crystal  method  remark  result
Ti0.67Si0.21Hf0.12Ox glass  r²SCAN+rVV10  a learned potential made the glass  mass per unit volume 4.20 g/cm³
Zr0.73Si0.27 glass  r²SCAN  a learned potential made the glass  density (d) 5.981 g/cm³; mean coordination 12.007; mean bond length ⟨d⟩ 3.098 Å; energy of formation ΔEf -0.440 eV per atom
amorphous Bi61Ta39 oxide  r²SCAN+rVV10  a learned potential made the glass  mass per unit volume 8.28 g/cm³
SiTiOx glass (Si:Ti = 86:14)  r²SCAN+rVV10  a learned potential made the glass; the cells have voids  mass per unit volume 2.37 g/cm³
amorphous Hf63Ti20La17 oxide  r²SCAN+rVV10  a learned potential made the glass  mass per unit volume 7.78 g/cm³
Se0.59Ge0.22Sb0.14Sn0.05 glass  r²SCAN+rVV10  a learned potential made the glass  mass per unit volume 4.79 g/cm³
amorphous Hf76La14Al10 oxide  r²SCAN+rVV10  a learned potential made the glass  mass per unit volume 8.51 g/cm³
S0.464Te0.296Ge0.14As0.1 glass  a learned potential  -  mass per unit volume 3.796 g/cm³; atomic number density 32.498 atoms/nm³; mean coordination number ⟨r⟩ 2.435
Hf0.43La0.38Ta0.19O1.9 glass  r²SCAN+rVV10  a learned potential made the glass  density (d) 7.942 g/cm³; elastic modulus (E) 111.685 GPa; average cation CN 6.595; mean bond length ⟨d⟩ 2.255 Å; energy of formation ΔEf -3.643 eV per atom
Zr0.65Cu0.35 glass  r²SCAN  a learned potential made the glass  mass per unit volume 7.07 g/cm³
Sb0.36Te0.34Ge0.3 glass  r²SCAN+rVV10  a learned potential made the glass  mass per unit volume 5.74 g/cm³
Se0.85Si0.15 glass  a learned potential  -  mass per unit volume 3.644 g/cm³; atomic number density 30.763 atoms/nm³; mean coordination number ⟨r⟩ 2.301
Se0.53Si0.3Ge0.17 glass  r²SCAN+rVV10  a learned potential made the glass  density (d) 3.738 g/cm³; elastic modulus (E) 24.632 GPa; mean coordination 2.907; mean bond length ⟨d⟩ 2.370 Å; energy of formation ΔEf -0.237 eV per atom
La0.69Sr0.31O1.34 glass  r²SCAN+rVV10  a learned potential made the glass  density (d) 5.646 g/cm³; elastic modulus (E) 65.192 GPa; average cation CN 5.858; mean bond length ⟨d⟩ 2.456 Å; energy of formation ΔEf -3.438 eV per atom
Ti0.63Nb0.24La0.13O2.06 glass  r²SCAN+rVV10  a learned potential made the glass  mass per unit volume 4.46 g/cm³
non-crystalline Si0.53Ca0.27Al0.2O1.13N0.34  r²SCAN+rVV10  a learned potential made the glass  density (d) 2.847 g/cm³; elastic modulus (E) 103.245 GPa; average cation CN 4.622; mean bond length ⟨d⟩ 1.964 Å; energy of formation ΔEf -2.695 eV per atom
amorphous Si84Y16 oxide  a learned potential  -  mass per unit volume 2.613 g/cm³; atomic number density 67.006 atoms/nm³; average cation coordination 4.312
amorphous Ge39Se50S11  r²SCAN+rVV10  a learned potential made the glass  density (d) 4.212 g/cm³; elastic modulus (E) 22.414 GPa; mean coordination 2.747; mean bond length ⟨d⟩ 2.376 Å; energy of formation ΔEf -0.201 eV per atom
amorphous Hf55Si45 oxide  r²SCAN+rVV10  a learned potential made the glass  density (d) 5.913 g/cm³; elastic modulus (E) 95.052 GPa; average cation CN 5.095; mean bond length ⟨d⟩ 1.926 Å; energy of formation ΔEf -3.330 eV per atom
Si0.49Na0.31Ge0.14Al0.06O1.5 glass  r²SCAN+rVV10  a learned potential made the glass  density (d) 2.700 g/cm³; elastic modulus (E) 60.770 GPa; average cation CN 4.402; mean bond length ⟨d⟩ 1.942 Å; energy of formation ΔEf -2.639 eV per atom
S0.79Ge0.12Si0.09 glass  r²SCAN+rVV10  a learned potential made the glass  density (d) 2.188 g/cm³; elastic modulus (E) 9.723 GPa; mean coordination 2.420; mean bond length ⟨d⟩ 2.153 Å; energy of formation ΔEf -0.252 eV per atom
Ge0.39Sb0.25S0.21Se0.15 glass  r²SCAN+rVV10  a learned potential made the glass  density (d) 4.786 g/cm³; elastic modulus (E) 34.523 GPa; mean coordination 3.047; mean bond length ⟨d⟩ 2.529 Å; energy of formation ΔEf -0.044 eV per atom
Hf0.48Sr0.22La0.2Ba0.1O1.58 glass  r²SCAN+rVV10  a learned potential made the glass  mass per unit volume 7.09 g/cm³
Ge0.44Zr0.31Nb0.18Si0.07O2.09 glass  r²SCAN+rVV10  a learned potential made the glass  density (d) 4.385 g/cm³; elastic modulus (E) 82.241 GPa; average cation CN 5.098; mean bond length ⟨d⟩ 1.936 Å; energy of formation ΔEf -2.595 eV per atom